First-principles data

Q: What does r²SCAN on r²SCAN+rVV10 geometries give for a surface Cu atom (bonded to 9 Cu, and to 2 C of the adsorbate; 0.2 Å above the adsorbate-free surface's top heavy atom) beside intact adsorbed tricarbonyl(1,3-cyclohexadiene)ruthenium on bare Cu(111) (coverage 1.14 per nm²) (remark: partly dissociated, with a bond stretched by over 18%; at best metastable, as a reacted form is lower)?
A: The Bader charge of Cu (ground state) is 0.12 e and the Bader charge of Cu (with the core hole, counting its charge) is 0.61 e.